Computed values

1. formation of Mo(SiH₂Br)Br₃ from MoBr₄ and SiH₂ via gas-phase insertion: collision theory for hard spheres 5 Å across (remark: not checked against measurements; no saddle was found, and the real rate may be far lower; one step's saddle wasn't found in DFT; may be far slower at low pressure) base-10 logarithm of an upper limit to the limiting high-pressure rate constant k_∞ in cm³ molecule⁻¹ s⁻¹ at 100 °C -9.4, base-10 logarithm of an upper limit to the limiting high-pressure rate constant k_∞ in cm³ molecule⁻¹ s⁻¹ at 200 °C -9.3, base-10 logarithm of an upper limit to the limiting high-pressure rate constant k_∞ in cm³ molecule⁻¹ s⁻¹ at 300 °C -9.3, base-10 logarithm of an upper limit to the limiting high-pressure rate constant k_∞ in cm³ molecule⁻¹ s⁻¹ at 400 °C -9.3
2. homogeneous gas-phase protolytic reaction between Al(NH₂)₂F and NH₃ producing Al(NH₂)₃ and HF: collision-limit rate theory on CCSD(T)//ωB97X-D3(BJ) (remark: the same calculation in ωB97M-V missed its lab check on rates; no saddle was found, and the real rate may be far lower) base-10 logarithm of an upper limit to the limiting high-pressure rate constant k_∞ in cm³ molecule⁻¹ s⁻¹ at 100 °C -24.0, base-10 logarithm of an upper limit to the limiting high-pressure rate constant k_∞ in cm³ molecule⁻¹ s⁻¹ at 200 °C -20.9, base-10 logarithm of an upper limit to the limiting high-pressure rate constant k_∞ in cm³ molecule⁻¹ s⁻¹ at 300 °C -18.8, base-10 logarithm of an upper limit to the limiting high-pressure rate constant k_∞ in cm³ molecule⁻¹ s⁻¹ at 400 °C -17.4
3. the gas-phase ligand exchange BH(CH3)2 + AlH3 → BH2CH3 + AlH2(CH3): collision-limit rate theory on r2SCAN-D4//ωB97X-D3(BJ) (remark: not checked against measurements; no saddle was found, and the real rate may be far lower; the pair may be trapped as a complex) base-10 logarithm of an upper limit to the limiting high-pressure rate constant k_∞ in cm³ molecule⁻¹ s⁻¹ at 100 °C -9.8, base-10 logarithm of an upper limit to the limiting high-pressure rate constant k_∞ in cm³ molecule⁻¹ s⁻¹ at 200 °C -9.6, base-10 logarithm of an upper limit to the limiting high-pressure rate constant k_∞ in cm³ molecule⁻¹ s⁻¹ at 300 °C -9.4, base-10 logarithm of an upper limit to the limiting high-pressure rate constant k_∞ in cm³ molecule⁻¹ s⁻¹ at 400 °C -9.3
4. homogeneous gas-phase protolytic reaction between ScCl₃ and HBr producing ScBrCl₂ and HCl: collision-limit rate theory on PW6B95-D3(BJ)//ωB97X-D3(BJ) (remark: the same calculation in ωB97M-V missed its lab check on rates; no saddle was found, and the real rate may be far lower) base-10 logarithm of an upper limit to the limiting high-pressure rate constant k_∞ in cm³ molecule⁻¹ s⁻¹ at 100 °C -9.6, base-10 logarithm of an upper limit to the limiting high-pressure rate constant k_∞ in cm³ molecule⁻¹ s⁻¹ at 200 °C -9.6, base-10 logarithm of an upper limit to the limiting high-pressure rate constant k_∞ in cm³ molecule⁻¹ s⁻¹ at 300 °C -9.5, base-10 logarithm of an upper limit to the limiting high-pressure rate constant k_∞ in cm³ molecule⁻¹ s⁻¹ at 400 °C -9.5
5. the gas-phase insertion TaF5 + SiHCl → Ta(SiHClF)F4: collision theory for hard spheres 5 Å across (remark: not checked against measurements; no saddle was found, and the real rate may be far lower; may be far slower at low pressure) base-10 logarithm of an upper limit to the limiting high-pressure rate constant k_∞ in cm³ molecule⁻¹ s⁻¹ at 100 °C -9.5, base-10 logarithm of an upper limit to the limiting high-pressure rate constant k_∞ in cm³ molecule⁻¹ s⁻¹ at 200 °C -9.5, base-10 logarithm of an upper limit to the limiting high-pressure rate constant k_∞ in cm³ molecule⁻¹ s⁻¹ at 300 °C -9.4, base-10 logarithm of an upper limit to the limiting high-pressure rate constant k_∞ in cm³ molecule⁻¹ s⁻¹ at 400 °C -9.4
6. Cl + Zn(C₂H₅)₂ → HCl + Zn(CH₃CH)(C₂H₅) (abstraction, gas phase): collision theory for hard spheres 5 Å across (remark: not checked against measurements; no saddle was found, and the real rate may be far lower; the pair may be trapped as a complex) base-10 logarithm of an upper limit to the limiting high-pressure rate constant k_∞ in cm³ molecule⁻¹ s⁻¹ at 100 °C -9.4, base-10 logarithm of an upper limit to the limiting high-pressure rate constant k_∞ in cm³ molecule⁻¹ s⁻¹ at 200 °C -9.3, base-10 logarithm of an upper limit to the limiting high-pressure rate constant k_∞ in cm³ molecule⁻¹ s⁻¹ at 300 °C -9.3, base-10 logarithm of an upper limit to the limiting high-pressure rate constant k_∞ in cm³ molecule⁻¹ s⁻¹ at 400 °C -9.2
7. the gas-phase ligand exchange TiHF3 + AlH3 → TiH2F2 + AlH2F: collision-limit rate theory on CCSD(T)//ωB97X-D3(BJ) (remark: not checked against measurements; no saddle was found, and the real rate may be far lower; one step's saddle wasn't found in DFT) base-10 logarithm of an upper limit to the limiting high-pressure rate constant k_∞ in cm³ molecule⁻¹ s⁻¹ at 100 °C -12.2, base-10 logarithm of an upper limit to the limiting high-pressure rate constant k_∞ in cm³ molecule⁻¹ s⁻¹ at 200 °C -11.4, base-10 logarithm of an upper limit to the limiting high-pressure rate constant k_∞ in cm³ molecule⁻¹ s⁻¹ at 300 °C -10.8, base-10 logarithm of an upper limit to the limiting high-pressure rate constant k_∞ in cm³ molecule⁻¹ s⁻¹ at 400 °C -10.5
8. vapor-phase protolysis SnCl₂ + CH₃CH(CH₃)OH -> Sn(CH₃CH(CH₃)O)Cl + HCl: collision-limit rate theory on ωB97M-V//ωB97X-D3(BJ) (remark: this method missed its lab check on rates; no saddle was found, and the real rate may be far lower) base-10 logarithm of an upper limit to the limiting high-pressure rate constant k_∞ in cm³ molecule⁻¹ s⁻¹ at 100 °C -17.5, base-10 logarithm of an upper limit to the limiting high-pressure rate constant k_∞ in cm³ molecule⁻¹ s⁻¹ at 200 °C -16.1, base-10 logarithm of an upper limit to the limiting high-pressure rate constant k_∞ in cm³ molecule⁻¹ s⁻¹ at 300 °C -15.2, base-10 logarithm of an upper limit to the limiting high-pressure rate constant k_∞ in cm³ molecule⁻¹ s⁻¹ at 400 °C -14.5